[DFT-PBEsol] rhombohedral ordered Ge1.5Si1.5N4 (R3, rhombohedral), V(Ge)[0], 28-atom host supercell: total spin magnetic moment of the cell = 4 Bohr magnetons, maximum atom-resolved spin moment = 0.271 Bohr magnetons
[DFT-PBE] vacancy-ordered double perovskite Cs2SnBr6 (Fm-3m, cubic), V(Sn)[0], 36-atom host supercell (remark: doubtful: the run may have ended in a false, metastable or unconverged electronic or spin state): total spin magnetic moment of the cell = 4 Bohr magnetons, maximum atom-resolved spin moment = 0.790 Bohr magnetons
[DFT (LDA)] trigonal LaY2LuO6 (P3m1, trigonal), Sn(Lu), 1 in every 4 substituted (remark: doubtful): total spin magnetic moment of the cell = 0.269 Bohr magnetons, maximum atom-resolved spin moment = 0.084 Bohr magnetons
[HSEsol] triclinic MnSb2Se4 (P-1, triclinic), V(Se)[0] (site 4 of 4), 28-atom host supercell (remark: not the ground state): total spin magnetic moment of the cell = 20 Bohr magnetons, maximum atom-resolved spin moment = 4.455 Bohr magnetons
[DFT (r2SCAN)] rhombohedral Sc4Al3N7 (R-3m, rhombohedral), Zn(Al) (site 2 of 2), 11.1% Zn-doped (remark: doubtful: the moment doesn't fit the electron count, so bands are partly filled on this k-mesh): total spin magnetic moment of the cell = 0.611 Bohr magnetons, maximum atom-resolved spin moment = 0.056 Bohr magnetons
[SCAN] monoclinic ordered Sc0.6In0.4N (C2/m, monoclinic), Pb(Sc) (site 1 of 2), 1 in every 9 substituted (remark: doubtful): total spin magnetic moment of the cell = 0.926 Bohr magnetons
[optB88-vdW+U] Ba3MgNb2O9 (P-3m1), Ti substituting for Nb, 25% Ti (remark: doubtful: the cells may be in different spin or electronic states, so their differences needn't come from the stated change): total spin magnetic moment of the cell = 0.500 Bohr magnetons, maximum atom-resolved spin moment = 0.079 Bohr magnetons
[DFT (r2SCAN)] cubic ordered Zn0.25Cd0.75S (P-43m, cubic), V(Zn)[0], 32-atom host supercell (remark: doubtful: the moment doesn't fit the electron count, so bands are partly filled on this k-mesh): total spin magnetic moment of the cell = 0.885 Bohr magnetons, maximum atom-resolved spin moment = 0.095 Bohr magnetons
[DFT (r2SCAN)] monoclinic ordered Si0.5Ge0.5 (Cm, monoclinic), V(Si)[0] (site 3 of 5), 30-atom host supercell (remark: doubtful: the moment doesn't fit the electron count, so bands are partly filled on this k-mesh): total spin magnetic moment of the cell = 0.512 Bohr magnetons, maximum atom-resolved spin moment = 0.109 Bohr magnetons
[DFT-PBE] orthorhombic ZrSiO4 (Imm2, orthorhombic), Sb(Zr), -1.5% biaxial strain in the (110) plane (indexed on the ordered cell), 25% Sb doping: total spin magnetic moment of the cell = 1 Bohr magnetons, maximum atom-resolved spin moment = 0.186 Bohr magnetons
[hybrid DFT (HSE06)] monoclinic ordered Hf0.5Zr0.5S2 (P2_1/m, monoclinic), In(Zr), 1 in every 4 substituted (remark: doubtful): total spin magnetic moment of the cell = 0.000 Bohr magnetons, maximum atom-resolved spin moment = 0.000 Bohr magnetons
[DFT-PBE] Cs5AgSe3 (P31m), neutral Cs vacancy (3-fold site), 27-atom cell: total spin magnetic moment of the cell = 0.998 Bohr magnetons, maximum atom-resolved spin moment = 0.058 Bohr magnetons
[hybrid DFT (HSE06)] monoclinic Bi3InS3Se3 (Cm, monoclinic), P(Se) (next to 6 Bi), 1 in every 9 substituted (remark: doubtful): total spin magnetic moment of the cell = 0.500 Bohr magnetons, maximum atom-resolved spin moment = 0.077 Bohr magnetons
[DFT (r2SCAN)] chalcopyrite AgAlSe2, Hg(Al), 1 in every 8 substituted (remark: doubtful: the moment doesn't fit the electron count, so bands are partly filled on this k-mesh): total spin magnetic moment of the cell = 0.762 Bohr magnetons, maximum atom-resolved spin moment = 0.064 Bohr magnetons
[DFT-PBE] Ge4CoSi11 (Cm), close pair (remark: doubtful: the moment doesn't fit the electron count, so bands are partly filled on this k-mesh): total spin magnetic moment of the cell = 1.477 Bohr magnetons, maximum atom-resolved spin moment = 0.787 Bohr magnetons
[rev-vdW-DF2] rhombohedral Na4PBr (R-3m, rhombohedral), Te(Br), 1 in every 4 substituted (remark: doubtful): total spin magnetic moment of the cell = 0.002 Bohr magnetons, maximum atom-resolved spin moment = 0.001 Bohr magnetons